the reaction Rh(CH2CHCHCH2)(Cp)* → Rh(CH2CHCHCH)(Cp)* + H* on Rh(111) precovered with 10.2 O per nm², 1.57 nm² cell by harmonic transition-state theory on optB88-vdW//rev-vdW-DF2 (remark: the same calculation in rev-vdW-DF2 missed its lab check on clean surfaces' barriers; an adsorbate's ring lies on the surface, and has nearly left its metal; may be too fast, as any rise to the separated fragments isn't counted) => decadic logarithm of the forward rate coefficient in s⁻¹ at 200 °C 0.9, decadic logarithm of the forward rate coefficient in s⁻¹ at 300 °C 3.3, decadic logarithm of the forward rate coefficient in s⁻¹ at 400 °C 5.0
the reaction Mo(CH3)Cl4* + H* → MoCl4* + CH4* on Mo(111) by harmonic transition-state theory on RPBE//rev-vdW-DF2 (remark: the path may rise further; a lower minimum lies just before the saddle; only an estimate, as no saddle converged; further bonds break past the saddle) => base-10 logarithm of the per-site forward rate constant in s⁻¹ at 200 °C and unit coverages 10.2, base-10 logarithm of the per-site forward rate constant in s⁻¹ at 300 °C and unit coverages 10.7, base-10 logarithm of the per-site forward rate constant in s⁻¹ at 400 °C and unit coverages 11.1
decomposition of Al(C2H5)I* to AlI* + C2H5* on D0₂₃-structured (I4/mmm) ZrAl3(110) with Al termination by harmonic transition-state theory on RPBE//rev-vdW-DF2 => decadic logarithm of the forward rate coefficient in s⁻¹ at 200 °C 7.1, decadic logarithm of the forward rate coefficient in s⁻¹ at 300 °C 8.0, decadic logarithm of the forward rate coefficient in s⁻¹ at 400 °C 8.6, log10 k_b (s⁻¹ per site, unit coverages) at 300 °C 10.8
reaction Al(CH3CH(CH2)CH3)(acac)* → Al(acac)* + CH3CH(CH2)CH3* on Al-terminated NiAl(100), acac: acetylacetonate by harmonic transition-state theory on rev-vdW-DF2 (remark: this method missed its lab check on barriers) => decadic logarithm of the forward rate coefficient in s⁻¹ at 200 °C -2.0, decadic logarithm of the forward rate coefficient in s⁻¹ at 300 °C 0.6, decadic logarithm of the forward rate coefficient in s⁻¹ at 400 °C 2.4, log10 k_b (s⁻¹ per site, unit coverages) at 300 °C 3.2
reaction Ir(MeCp)(cod)* → Ir(MeCp)* + cod* on Ir(211), cod: 1,5-cyclooctadiene by harmonic transition-state theory on rev-vdW-DF2 (remark: this method missed its lab check on barriers; an adsorbate's ring lies on the surface, and has nearly left its metal; DFT didn't follow the whole path; an earlier saddle may be higher) => decadic logarithm of the forward rate coefficient in s⁻¹ at 200 °C 5.6, decadic logarithm of the forward rate coefficient in s⁻¹ at 300 °C 7.0, decadic logarithm of the forward rate coefficient in s⁻¹ at 400 °C 8.0
SiH2Cl2* → SiH2Cl* + Cl* on Ni/Si-terminated NiSi(111) with 1.7 preadsorbed CH2CHCH2 per nm², in-plane cell area 1.16 nm² by harmonic transition-state theory on r²SCAN+rVV10//rev-vdW-DF2 (remark: the same calculation in rev-vdW-DF2 missed its lab check on clean surfaces' barriers; the saddle is mainly another motion than the bond's breaking) => decadic logarithm of the forward rate coefficient in s⁻¹ at 200 °C 11.6, decadic logarithm of the forward rate coefficient in s⁻¹ at 300 °C 11.6, decadic logarithm of the forward rate coefficient in s⁻¹ at 400 °C 11.6, log10 k_b (s⁻¹ per site, unit coverages) at 300 °C -1.9
the reaction ScBr3* → ScBr2* + Br* on Al/Sc-terminated Al3Sc(111) precovered with 10.3 H per nm², 1.16 nm² cell by harmonic transition-state theory on r²SCAN+rVV10//rev-vdW-DF2 (remark: the same calculation in rev-vdW-DF2 missed its lab check on clean surfaces' barriers; the barrier may be too high, as the path starts above the reactants' lowest state; no saddle was found on the path; may be too fast, as any rise to the separated fragments isn't counted) => decadic logarithm of the forward rate coefficient in s⁻¹ at 200 °C 1.5, decadic logarithm of the forward rate coefficient in s⁻¹ at 300 °C 3.7, decadic logarithm of the forward rate coefficient in s⁻¹ at 400 °C 5.2, log10(reaction probability per collision from the gas) at 300 °C, site blocking by the layer ignored 0.0
fragmentation of surface-bound SiH3N(CH3)2 into N(CH3)2 and SiH3 adsorbates on Si-terminated Mo3Si(110) after preadsorption of 17.7 × 10¹⁴ Mo atoms/cm², in-plane cell area 1.35 nm² by harmonic transition-state theory on rev-vdW-DF2 (remark: this method missed its lab check on clean surfaces' barriers; it may split as it lands; may be too fast, as any rise to the separated fragments isn't counted; further bonds break past the saddle) => decadic logarithm of the forward rate coefficient in s⁻¹ at 200 °C 12.4, decadic logarithm of the forward rate coefficient in s⁻¹ at 300 °C 12.7, decadic logarithm of the forward rate coefficient in s⁻¹ at 400 °C 12.8
elementary step C2H5* → CH3CH* + H* on the Al/Cu-terminated θ-CuAl2(101) surface by harmonic transition-state theory on optB88-vdW//rev-vdW-DF2 (remark: the same calculation in rev-vdW-DF2 missed its lab check on barriers) => decadic logarithm of the forward rate coefficient in s⁻¹ at 200 °C -0.3, decadic logarithm of the forward rate coefficient in s⁻¹ at 300 °C 2.0, decadic logarithm of the forward rate coefficient in s⁻¹ at 400 °C 3.6, log10 k_b (s⁻¹ per site, unit coverages) at 300 °C 6.6
SiHCl3* → SiCl3* + H* on Br-precovered, Si-terminated tetragonal MoSi2(112) (6.5 Br/nm²), in-plane cell area 1.24 nm² by harmonic transition-state theory on rev-vdW-DF2 (remark: this method missed its lab check on clean surfaces' barriers; the surface itself rearranges; the layer rearranges into a lower form than its reference; the layer has a lower arrangement that the search missed; counts from the reactant's rearranged layer; the top may be too high, as its layer is in a higher form than the reactant's; may be too fast, as any rise to the separated fragments isn't counted) => decadic logarithm of the forward rate coefficient in s⁻¹ at 200 °C -4.2, decadic logarithm of the forward rate coefficient in s⁻¹ at 300 °C -1.4, decadic logarithm of the forward rate coefficient in s⁻¹ at 400 °C 0.6
the reaction BH2OC(CH3)(CHC(CH3)(O))* → acac* + BH2* on Co(0001), acac: acetylacetonate by harmonic transition-state theory on rev-vdW-DF2 (remark: this method missed its lab check on barriers; a lower, chelated state may have been missed) => decadic logarithm of the forward rate coefficient in s⁻¹ at 200 °C 4.2, decadic logarithm of the forward rate coefficient in s⁻¹ at 300 °C 5.8, decadic logarithm of the forward rate coefficient in s⁻¹ at 400 °C 7.0
Hf(CH3O)* → Hf* + CH3O* on the Hf/N-terminated HfN(100) surface by harmonic transition-state theory on RPBE//rev-vdW-DF2 => decadic logarithm of the forward rate coefficient in s⁻¹ at 200 °C -1.1, decadic logarithm of the forward rate coefficient in s⁻¹ at 300 °C 1.3, decadic logarithm of the forward rate coefficient in s⁻¹ at 400 °C 2.9, log10 k_b (s⁻¹ per site, unit coverages) at 300 °C 5.4
the reaction HCHO* → HCO* + H* on Ru(0001) precovered with 2.5 acac per nm², 1.59 nm² cell, acac: acetylacetonate by harmonic transition-state theory on optB88-vdW//rev-vdW-DF2 (remark: the same calculation in rev-vdW-DF2 missed its lab check on clean surfaces' barriers) => decadic logarithm of the forward rate coefficient in s⁻¹ at 200 °C 9.3, decadic logarithm of the forward rate coefficient in s⁻¹ at 300 °C 10.1, decadic logarithm of the forward rate coefficient in s⁻¹ at 400 °C 10.6
reaction Si3H8* → SiH3SiH2* + SiH3* on Si-terminated IrSi(011) (axes b < a < c) precovered with 5.1 F per nm², in-plane cell area 1.57 nm² by harmonic transition-state theory on RPBE//rev-vdW-DF2 (remark: an adsorbed state may be short-lived; it may split as it lands; the surface itself rearranges; only an estimate, as no saddle converged; further bonds break past the saddle; the reactant is unbound in this method, so this means little) => decadic logarithm of the forward rate coefficient in s⁻¹ at 200 °C 5.6, decadic logarithm of the forward rate coefficient in s⁻¹ at 300 °C 6.7, decadic logarithm of the forward rate coefficient in s⁻¹ at 400 °C 7.4
Al(CH3CH(CH2)CH3)F* → Al(CH3CH(CH2)CH3)* + F* on Al-terminated Ni2Al3(10-11) by harmonic transition-state theory on rev-vdW-DF2 (remark: this method missed its lab check on barriers) => decadic logarithm of the forward rate coefficient in s⁻¹ at 200 °C 9.4, decadic logarithm of the forward rate coefficient in s⁻¹ at 300 °C 10.1, decadic logarithm of the forward rate coefficient in s⁻¹ at 400 °C 10.5, log10 k_b (s⁻¹ per site, unit coverages) at 300 °C 7.5
reaction Co(acac)2* + H* → Co(acac)* + Hacac* on Co/Si-terminated CoSi2(110), Hacac: acetylacetone (enol), acac: acetylacetonate by harmonic transition-state theory on optB88-vdW//rev-vdW-DF2 (remark: the same calculation in rev-vdW-DF2 missed its lab check on barriers; a lower path, on which other bonds change too, may exist; only an estimate, as no saddle converged) => base-10 logarithm of the per-site forward rate constant in s⁻¹ at 200 °C and unit coverages -9.0, base-10 logarithm of the per-site forward rate constant in s⁻¹ at 300 °C and unit coverages -5.1, base-10 logarithm of the per-site forward rate constant in s⁻¹ at 400 °C and unit coverages -2.3, log10 k_b (s⁻¹ per site, unit coverages) at 300 °C -11.8